DFT results

According to r²SCAN, SrPdZn (space group Pnma) has an atomic volume of 22.2 Å^3/atom.
According to r²SCAN, the (100) Sc5SiTe5 surface (space group Cm) has an E_surf of 0.43 J/m^2.
According to r2SCAN+rVV10, CuPSe (space group Pnma) has an atomic volume of 19.1 Å^3/atom.
At the r²SCAN level, CoRuAl2 (space group P4/mmm) (remark: the magnetic order is undecided) shows a max. atomic moment of 0.61 μB, a μ_0M_s of 0.00 T, an absolute DOS spin polarization at E_F of 0.00 % and an energy gain of the FM state over the most stable alternative spin configuration of -5 meV per magnetic atom.
At the r²SCAN level, the (001) Sc2HfN3 surface (space group I4/mmm) (remark: on (001), N next to Sc, H to N and Sc) shows a r2SCAN NH3* dissociation barrier of 0.64 eV and an E_TS for NH3 dissociation in r2SCAN of -0.017 eV.
According to r2SCAN+rVV10, KZnPO4 (potassium zinc phosphate) (space group Pna21) has an E_f of -2.34 eV/atom.
At the r2SCAN+rVV10 level, a neutral oxygen vacancy in NbMo2O8 (space group C2/m) shows a vacancy-induced change in total magnetic moment of 0.80 μB.
According to HSEsol, TiSi2O6 (space group C2) has a calculated direct gap E_g^dir of 6.27 eV and a crystallographic density D_x of 2.54 g cm⁻³.